{"formula": "Zn2Cd3SeS4", "sg": "Cm", "xc": "DFT (r2SCAN)", "E_f [eV atom⁻¹]": -0.86}